* Al2 Ir1 Li1 [Fm-3m], single-crystalline, (110) top surface, in-plane current with I ⟂ [1-10], specularity parameter p = 0 at all surfaces: r2SCAN + a Boltzmann size-effect model (remark: not checked against measurements; its bulk resistivity comes from a calculation that missed its lab check) ρ<sub>film</sub> (5 nm, 295 K) 18.9 μΩ cm, ρ<sub>film</sub> (10 nm, 295 K) 14.5 μΩ cm, ρ<sub>film</sub> (20 nm, 295 K) 12.1 μΩ cm
* half-Heusler MgPdSb, single-crystalline, (111) top surface, in-plane current with I ⟂ [10-1], specularity parameter p = 0 at all surfaces: r2SCAN + a Boltzmann size-effect model (remark: not checked against measurements; its bulk resistivity comes from a calculation that missed its lab check) line resistivity at 295 K (5 nm CD, aspect ratio 1) 32.6 μΩ cm, line resistivity at 295 K (10 nm CD, aspect ratio 1) 21.2 μΩ cm, line resistivity at 295 K (20 nm CD, aspect ratio 1) 15.5 μΩ cm
* GaN(10-10), with one F on each top Ga and one H on each top N, band of the N-H stretch of hydrogen-bonded NH bonded to three Ga (6 modes per cell), 1.0 nm² cell: r2SCAN+rVV10 ω<sub>harm</sub> (intensity-weighted mean) 3362 cm-1, harmonic wavenumber with deuterium substituted for hydrogen 2456 cm-1
* gas-phase dissociation Si(iBu)Cl2 → Si(iBu)Cl + Cl: ωB97M-V//ωB97X-D3(BJ) (remark: not checked against measurements) BDE at 0 K 3.29 eV
* gas-phase dissociative electron attachment e⁻ + Hf(OMe)4(NCMe) → Hf(OMe)3(NCMe) + OCH3⁻, NCMe: acetonitrile: PBE0-D3(BJ)//ωB97X-D3(BJ) (remark: not checked against measurements) 0 K thermochemical limit for the reaction 2.57 eV
* substitutional defect Sb_Ga in an unsupported GaSe sheet one monolayer thick: hybrid DFT (HSE06) (remark: not checked against measurements) formation energy in the 0 charge state from solid Sb and solid Ga 2.54 eV
* gas-phase reaction GaBr2 → GaBr + Br: PBE0-D3(BJ) Ga-Br internuclear distance to the outgoing ligand in the undissociated reactant 2.308 Å, total Mayer-Wiberg bond order to the leaving ligand 1.10, relaxed force constant of the breaking bond 168 N/m, Bader charge of the leaving ligand in the reactant -0.48 e, electronic dissociation energy to frozen fragments 177 kJ/mol
* amorphous multicomponent oxide with In, Ga and Zn cations in a mole ratio of 1:4:1, Ga atom (neighbours O at 1.84, 1.85, 1.98 and 2.28 Å; H at 1.60 Å; nearest metal Ga at 3.03 Å; 1.6 Å from the defect) at an O vacancy holding one H (charge +1; as H on metal; the missing O was bonded to 3 Ga; nearest metals Ga at 1.8 Å, Ga at 2.0 Å, Ga at 2.2 Å, Ga at 3.1 Å and Zn at 3.1 Å): HSE06 ΔSCF on r2SCAN geometries (remark: not checked against measurements; a learned potential made the glass; without the cell's charged background, about 0.2 eV higher per unit of positive charge) Ga 2p chemical shift in binding energy, referenced to the average of all Ga sites in the defect-free film 0.19 eV
* SiCl<sub>2</sub>F<sub>2</sub>* → SiClF<sub>2</sub>* + Cl* on Ni/Si-terminated NiSi(111): RPBE//rev-vdW-DF2 (remark: not checked against measurements) reaction energy for separately adsorbed reactants and products -1.18 eV
* clean Si(001)-(2×1), reaction Si3H8(g) → SiH(SiH3)2* + H* (dissociative adsorption) at the two atoms of one dimer (bare Si and bare Si), A = 2.36 nm² per surface cell: transition-state theory on rev-vdW-DF2//r2SCAN+rVV10 (remark: r2SCAN+rVV10 missed its lab check on barriers) log10 of the rate in s⁻¹ per unoccupied site for gas-phase reactant at 1 Torr crossing the barrier at 400 °C 3.4, log10 of the rate in s⁻¹ per unoccupied site for gas-phase reactant at 1 Torr crossing the barrier at 600 °C 2.8, log10 of the rate in s⁻¹ per unoccupied site for gas-phase reactant at 1 Torr crossing the barrier at 800 °C 2.5, log10 of the rate in s⁻¹ per unoccupied site for gas-phase reactant at 1 Torr crossing the barrier at 1000 °C 2.3, common logarithm of the rate constant in s⁻¹ for the adsorbed reactant to cross the barrier at 400 °C 10.0, common logarithm of the rate constant in s⁻¹ for the adsorbed reactant to cross the barrier at 600 °C 10.5
* rocksalt hafnium(III) nitride [Fm-3m], J ∥ [10-1] on (111), single crystal, Fuchs-Sondheimer-type diffuse surfaces with p = 0: r2SCAN + a Boltzmann size-effect model (remark: not checked against measurements; its bulk resistivity comes from a calculation that missed its lab check) line resistivity at 295 K (5 nm CD, aspect ratio 1) 28.3 μΩ cm, line resistivity at 295 K (10 nm CD, aspect ratio 1) 21.4 μΩ cm, line resistivity at 295 K (20 nm CD, aspect ratio 1) 18.2 μΩ cm
* titanium disilicide [Fddd], randomly distributed C_Si substitutional defects, 9% of Si sites, equivalent to 6.2 per 100 total lattice sites, no thermal vibrations, isotropic average: r2SCAN + Kubo-Greenwood on PBEsol geometries (remark: not checked against measurements) residual (zero-temperature) resistivity 60.5 μΩ cm, residual resistivity per unit defect concentration 9.8 μΩ cm per % of sites
* amorphous Ga2O3, H atom (neighbours Ga at 1.52 Å (which has 4 O); nearest O at 2.39 and 2.40 Å) at interstitial H (charge -1; as H on metal; nearest metals Ga at 1.5 Å, Ga at 2.9 Å, Ga at 2.9 Å, Ga at 3.0 Å and Ga at 3.3 Å): HSE06 on r2SCAN geometries (remark: such values missed their lab check, which had only other elements; a learned potential made the glass; usually not the lowest form at this charge) C_Q(²H) 0.083 MHz, asymmetry parameter η of the electric field gradient tensor 0.04
* amorphous multicomponent oxide with In, Ga and Zn cations in a mole ratio of 2:1:1, O atom (neighbours Ga at 2.01 Å (which has 5 O), In at 2.07 Å (5 O), In at 2.08 Å (6 O), Zn at 2.18 Å (5 O)), quenched structure 2 without defects, reorganized into a lower-energy form, spectrum broadened by 1 eV, energy scale aligned using the measured ZnO peak: r2SCAN with half a core hole (remark: such values missed their lab check; a learned potential made the glass) rising-edge energy at 0.25 Mb in the O K-edge absorption spectrum 532.13 eV, absorption-weighted mean photon energy ⟨E⟩ at the O K edge from 528 to 548 eV 538.87 eV, energy position of peak 1 of 3 in the O K-edge X-ray absorption near-edge structure 535.1 eV, O K-edge absorption peak energy (2nd of 3 peaks) 539.5 eV, energy of the 3rd of 3 absorption maxima at the oxygen K edge 541.4 eV
* methyl-terminated amorphous SiO<sub>2</sub> with residual OH (2.8 Si-CH<sub>3</sub> and 1.4 OH per nm²), a model of SiOCH, reaction Ru(chd)(CO)3 → Ru(chd)(CO)2* + CO (Ru(chd)(CO)3 = tricarbonyl(1,3-cyclohexadiene)ruthenium), A = 1.45 nm² per cell: r2SCAN+rVV10 (remark: one patch of a glass that a learned potential made; the slab may have a lower form) Ru–O bond length of the newly formed bond in the product 2.37 Å
* non-crystalline Al<sub>2</sub>O<sub>3</sub> with 7.2 surface OH groups per square nanometer, full inhibitor layer of tris(dimethylamino)(methyl)silane (bound by SiMe(NMe2)3 + H* → SiC5H15N2* + C2H7N), A = 1.11 nm², θ = 1.8 molecules nm⁻²: HSE06-D3(BJ)//r2SCAN+rVV10 (remark: r2SCAN+rVV10 missed its lab check on layers' densities and losses; one patch of a glass that a learned potential made; the full layer is bonded otherwise than a lone molecule; the slab has a lower form) average reaction energy per molecule -1.54 eV, reaction energy for reinstating the most weakly bound molecule in the layer -1.48 eV
* scandium trialuminide [Pm-3m], Au dissolved, element-rich limits at μ<sub>i</sub> = μ<sub>i</sub>(pure element) or where a vacancy formation energy reaches zero, other compounds neglected: optB86b-vdW on r2SCAN geometries (remark: the same calculation in r2SCAN missed its lab check) equilibrium activation energy Q for diffusion via Al vacancies in the Al-rich limit, measured from its lowest-energy site 2.61 eV, equilibrium activation energy for diffusion by the Al vacancy mechanism, relative to its most stable site (Sc-rich limit) 1.97 eV
* gaseous Mg(NMe2), name: (dimethylamido)magnesium: binary-encounter-Bethe (BEB) theory on Hartree-Fock orbitals with an ωB97M-V threshold (remark: not checked against measurements) maximum total electron-impact ionization cross section 11.6 Å², electron energy at the ionization cross section maximum 63 eV
* one Cu atom on free-standing monolayer 1H-WSe2 with one Se vacancy in the upper face, where it lands from below: r2SCAN+rVV10 Cu Bader charge 0.42 e, Hirshfeld spin moment of Cu 0.09 μB, total magnetic moment 1 μB, shortest Cu–Se distance d<sub>min</sub> 2.31 Å, shortest Cu–W distance d<sub>min</sub> 2.75 Å
* tetragonal (P42/nmc) ZrO2 with La on 6.25% of the cation sites, Y on 6.25% of the cation sites and compensating vacancies on 3.12% of the O sites, stress-free, one quasi-random Zr28La2Y2O62 cell: r2SCAN+rVV10 effective coordination number (ECN) of O 3.4, mean bond length of oxygen atoms 2.174 Å
* α-quartz GeO2 [P3121], As on O's site: hybrid DFT (HSE06) (remark: an unsure finite-size correction; a charge may not be stable; the host's gap may be too narrow; not checked against measurements) E(4+/5+) - E<sub>VBM</sub> 1.28 eV, E<sub>CBM</sub> - E(4+/5+) 4.58 eV
* gas-phase dissociative ionization e⁻ + AlMe(NH2)2 → Al(NH2)2 + CH3⁺ + 2 e⁻: r2SCAN-D4//ωB97X-D3(BJ) (remark: not checked against measurements) 0 K thermochemical limit for the reaction 13.50 eV
* first transition state in the aqueous cleavage of the Si-H bond of Si(BH3⁻)(SiH3)(OH)-H (a cluster model of silicon with boron) by OH⁻, 3 further explicit waters, etchant at 1 mol/L, associative path; at this point: Si-O forms: ωB97M-V/SMD//B3LYP-D4 (remark: continuum solvation is poor at so high a charge) Wiberg bond order between the central Si and the leaving H 0.90, q<sub>IAO</sub>(central Si) 0.79 e, partial charge on the leaving hydrogen from intrinsic atomic orbital analysis -0.20 e, WBI of the forming Si–O bond 0.26
* the gas-phase dissociative ionization e⁻ + SiHMeCl → SiHMe + Cl⁺ + 2 e⁻: B2GP-PLYP-D3(BJ)//ωB97X-D3(BJ) (remark: not checked against measurements) 0 K thermochemical limit for the reaction 16.67 eV